Computed values

MnO in R3m, on the lattice of CoO / DFT-HSE06 / net magnetic moment: 0.00 μB per atom